Calculated properties

When V₂Ru₅Si in Pbam, no. 55 is calculated with r²SCAN, the interband imaginary permittivity ε″ at 3 eV is 33 and the interband imaginary permittivity ε″ at 5 eV is 10.

When Ca₃Co₄P₄ in I4̄3m, no. 217 is calculated with r²SCAN, the interband imaginary permittivity ε″ at 0.5 eV is 14, the interband imaginary permittivity ε″ at 0.75 eV is 22, the interband imaginary permittivity ε″ at 1 eV is 28, the interband imaginary permittivity ε″ at 1.25 eV is 27, the interband imaginary permittivity ε″ at 1.5 eV is 29 and the interband imaginary permittivity ε″ at 2 eV is 17.

When Ba₃Zn₂In in P4/mmm, no. 123 is calculated with r²SCAN, the interband imaginary permittivity ε″ at 0.5 eV is 46, the interband imaginary permittivity ε″ at 0.75 eV is 36, the interband imaginary permittivity ε″ at 1 eV is 27, the interband imaginary permittivity ε″ at 1.25 eV is 18, the interband imaginary permittivity ε″ at 1.5 eV is 13 and the interband imaginary permittivity ε″ at 2 eV is 13.

We ran r²SCAN on YCoSi₃ in Cmmm, no. 65 and found that its interband imaginary permittivity ε″ at 3 eV is 16 and its interband imaginary permittivity ε″ at 5 eV is 12.

When ZrCuSi₂ in P4/nmm, no. 129 is calculated with r²SCAN, the interband imaginary permittivity ε″ at 3 eV is 15 and the interband imaginary permittivity ε″ at 5 eV is 12.

When Mg₄PdAg₃ in P4/mmm, no. 123 is calculated with r²SCAN, the interband imaginary permittivity ε″ at 0.5 eV is 74, the interband imaginary permittivity ε″ at 0.75 eV is 28, the interband imaginary permittivity ε″ at 1 eV is 11, the interband imaginary permittivity ε″ at 1.25 eV is 5.8, the interband imaginary permittivity ε″ at 1.5 eV is 5.2 and the interband imaginary permittivity ε″ at 2 eV is 10.

We ran r²SCAN on YZn₁₀Al₂ in Fmmm, no. 69 and found that its interband imaginary permittivity ε″ at 0.5 eV is 58, its interband imaginary permittivity ε″ at 0.75 eV is 45, its interband imaginary permittivity ε″ at 1 eV is 42, its interband imaginary permittivity ε″ at 1.25 eV is 54, its interband imaginary permittivity ε″ at 1.5 eV is 55 and its interband imaginary permittivity ε″ at 2 eV is 46.

We ran r²SCAN on Sc4InSnN2 in P-6m2 and found that its interband imaginary permittivity ε″ at 3 eV is 11 and its interband imaginary permittivity ε″ at 5 eV is 8.1.

We ran r²SCAN on MgNi₄Zn in F4̄3m, no. 216 and found that its interband imaginary permittivity ε″ at 0.5 eV is 96, its interband imaginary permittivity ε″ at 0.75 eV is 34, its interband imaginary permittivity ε″ at 1 eV is 34, its interband imaginary permittivity ε″ at 1.25 eV is 24, its interband imaginary permittivity ε″ at 1.5 eV is 21 and its interband imaginary permittivity ε″ at 2 eV is 18.

When Sr₂ScPd₄Sb₃ in P4̄m2, no. 115 is calculated with r²SCAN, the interband imaginary permittivity ε″ at 3 eV is 9.8 and the interband imaginary permittivity ε″ at 5 eV is 6.7.

When Hf₂Pt₉Al in P4/mmm, no. 123 is calculated with r²SCAN, the interband imaginary permittivity ε″ at 0.5 eV is 20, the interband imaginary permittivity ε″ at 0.75 eV is 25, the interband imaginary permittivity ε″ at 1 eV is 24, the interband imaginary permittivity ε″ at 1.25 eV is 20, the interband imaginary permittivity ε″ at 1.5 eV is 21 and the interband imaginary permittivity ε″ at 2 eV is 32.

When HfNb₂Au in P4mm, no. 99 is calculated with r²SCAN, the interband imaginary permittivity ε″ at 3 eV is 16 and the interband imaginary permittivity ε″ at 5 eV is 9.9.

We ran r²SCAN on Ni₆RhPt in P4/mmm, no. 123 and found that its interband imaginary permittivity ε″ at 0.5 eV is 55, its interband imaginary permittivity ε″ at 0.75 eV is 34, its interband imaginary permittivity ε″ at 1 eV is 36, its interband imaginary permittivity ε″ at 1.25 eV is 37, its interband imaginary permittivity ε″ at 1.5 eV is 32 and its interband imaginary permittivity ε″ at 2 eV is 25.

We ran r²SCAN on Ti₈In₄BN₃ in P3̄m1, no. 164 and found that its interband imaginary permittivity ε″ at 3 eV is 13 and its interband imaginary permittivity ε″ at 5 eV is 10.

When TiCuAuIn in F4̄3m, no. 216 is calculated with r²SCAN, the interband imaginary permittivity ε″ at 3 eV is 24 and the interband imaginary permittivity ε″ at 5 eV is 8.6.

We ran r²SCAN on FeNi2Pt in P4/mmm and found that its interband imaginary permittivity ε″ at 3 eV is 14 and its interband imaginary permittivity ε″ at 5 eV is 6.1.

When Y₂RhIn₃ in Pmm2, no. 25 is calculated with r²SCAN, the interband imaginary permittivity ε″ at 3 eV is 14 and the interband imaginary permittivity ε″ at 5 eV is 7.6.

We ran r²SCAN on Ba₂RuNbO₆ in Fm3̄m, no. 225 and found that its interband imaginary permittivity ε″ at 0.5 eV is 0.47, its interband imaginary permittivity ε″ at 0.75 eV is 0.11, its interband imaginary permittivity ε″ at 1 eV is 0.04, its interband imaginary permittivity ε″ at 1.25 eV is 0.01, its interband imaginary permittivity ε″ at 1.5 eV is 0.00 and its interband imaginary permittivity ε″ at 2 eV is 4.1.

When MgZr₂Rh₄Zn in R3̄m, no. 166 is calculated with r²SCAN, the interband imaginary permittivity ε″ at 0.5 eV is 62, the interband imaginary permittivity ε″ at 0.75 eV is 64, the interband imaginary permittivity ε″ at 1 eV is 56, the interband imaginary permittivity ε″ at 1.25 eV is 41, the interband imaginary permittivity ε″ at 1.5 eV is 23 and the interband imaginary permittivity ε″ at 2 eV is 9.7.

When SrRhAl₃ in P4/nmm, no. 129 is calculated with r²SCAN, the interband imaginary permittivity ε″ at 3 eV is 9.1 and the interband imaginary permittivity ε″ at 5 eV is 7.5.

When MnNi₃ in Pmmm, no. 47 is calculated with r²SCAN, the interband imaginary permittivity ε″ at 0.5 eV is 23, the interband imaginary permittivity ε″ at 0.75 eV is 27, the interband imaginary permittivity ε″ at 1 eV is 33, the interband imaginary permittivity ε″ at 1.25 eV is 31, the interband imaginary permittivity ε″ at 1.5 eV is 27 and the interband imaginary permittivity ε″ at 2 eV is 23.

When LiPt₇ in Fm3̄m, no. 225 is calculated with r²SCAN, the interband imaginary permittivity ε″ at 0.5 eV is 135, the interband imaginary permittivity ε″ at 0.75 eV is 70, the interband imaginary permittivity ε″ at 1 eV is 48, the interband imaginary permittivity ε″ at 1.25 eV is 34, the interband imaginary permittivity ε″ at 1.5 eV is 25 and the interband imaginary permittivity ε″ at 2 eV is 18.

When Sr₂NiRuIn₄ in Amm2, no. 38 is calculated with r²SCAN, the interband imaginary permittivity ε″ at 3 eV is 11 and the interband imaginary permittivity ε″ at 5 eV is 5.7.

When Ru₃PtGa₄ in Pmmm, no. 47 is calculated with r²SCAN, the interband imaginary permittivity ε″ at 3 eV is 13 and the interband imaginary permittivity ε″ at 5 eV is 6.8.

We ran r²SCAN on SrAg₃As₂ in C2/m, no. 12 and found that its interband imaginary permittivity ε″ at 0.5 eV is 14, its interband imaginary permittivity ε″ at 0.75 eV is 8.6, its interband imaginary permittivity ε″ at 1 eV is 8.1, its interband imaginary permittivity ε″ at 1.25 eV is 8.5, its interband imaginary permittivity ε″ at 1.5 eV is 10 and its interband imaginary permittivity ε″ at 2 eV is 12.

We ran r²SCAN on ScMnP in P6̄2m, no. 189 and found that its interband imaginary permittivity ε″ at 3 eV is 11 and its interband imaginary permittivity ε″ at 5 eV is 8.1.

When YSc₂Rh in Immm, no. 71 is calculated with r²SCAN, the interband imaginary permittivity ε″ at 0.5 eV is 44, the interband imaginary permittivity ε″ at 0.75 eV is 38, the interband imaginary permittivity ε″ at 1 eV is 26, the interband imaginary permittivity ε″ at 1.25 eV is 23, the interband imaginary permittivity ε″ at 1.5 eV is 20 and the interband imaginary permittivity ε″ at 2 eV is 15.

We ran r²SCAN on Y₅Ir₄Au in P4/mmm, no. 123 and found that its interband imaginary permittivity ε″ at 3 eV is 8.0 and its interband imaginary permittivity ε″ at 5 eV is 12.

When YAuZn in Pnma is calculated with r²SCAN, the interband imaginary permittivity ε″ at 3 eV is 7.6 and the interband imaginary permittivity ε″ at 5 eV is 7.5.

We ran r2SCAN+rVV10 on Ba₂IrNSe in P4/mmm, no. 123 and found that its interband imaginary permittivity ε″ at 3 eV is 4.4 and its interband imaginary permittivity ε″ at 5 eV is 6.6.

When Mg₄PtSn₃ in P4/mmm, no. 123 is calculated with r²SCAN, the interband imaginary permittivity ε″ at 3 eV is 9.0 and the interband imaginary permittivity ε″ at 5 eV is 3.0.

When Ca4RhGa in C2/c is calculated with r²SCAN, the interband imaginary permittivity ε″ at 0.5 eV is 63, the interband imaginary permittivity ε″ at 0.75 eV is 53, the interband imaginary permittivity ε″ at 1 eV is 36, the interband imaginary permittivity ε″ at 1.25 eV is 26, the interband imaginary permittivity ε″ at 1.5 eV is 21 and the interband imaginary permittivity ε″ at 2 eV is 12.